## Sc₄NiPt₃Cu₄Sn₄ in P-43m, +3% (001) biaxial strain, out-of-plane dimension fixed
r2SCAN results
remark: doubtful
strain-induced change in total energy: 22.37 meV/atom

## GaB₅P₆ in P3m1, +3% (10-10) biaxial strain, out-of-plane dimension fixed
MS-B86bl results
N(E) within ~0.4 eV of E_F: 0.061 states/eV per atom

## VPdGa in P6₃/mmc
PBEsol results
remark: not the ground state; doubtful
lowest optical phonon frequency at Γ (imaginary shown as negative): -79.87 cm-1

## BTe₃O₃F₁₅ in P6₃/m
HSE06+D3 results
computed energy gap: 6.49 eV

## Ge3SSe5 in P31m, on the lattice of Pt3SSe5
rev-vdW-DF2 results
compression modulus: 78 GPa

## V4Cu in Fmmm, at 12 GPa
r2SCAN+rVV10 results
N(E) within ~0.2 eV of E_F: 0.991 states/eV per atom

## Sn₂Ta₂SSe₇ in P3m1, ε_biax = -0.8% in the (0001) plane
r2SCAN+D3(BJ) results
out-of-plane strain ε_⊥ for the (0001) orientation: 0.474 %

## Sc₂GaAlN₄ in P4mm
r2SCAN results
formation energy per atom: -1.46 eV/atom

## ScTiCu₄In₂ in P4/mmm, P4/mmm ordering, 100% unlike pairs
PBEsol results
atomic volume: 15.1 Å^3/atom

## SrAuIn in Pnma, +2.25% (001) biaxial strain, out-of-plane dimension fixed
PBEsol results
N(E) within ~0.4 eV of E_F: 0.521 states/eV per atom
strain-induced change in total energy: 9.052 meV/atom
mean in-plane stress (negative in compression): 2.387 GPa

## Ti5Pd in P4/mmm
LAK results
N(E) within ~0.2 eV of E_F: 1.054 states/eV per atom

## MgCd₂HgTe₄ in P3m1, P3m1 ordering, 20% unlike pairs
r2SCAN results
atomic volume: 35.0 Å^3/atom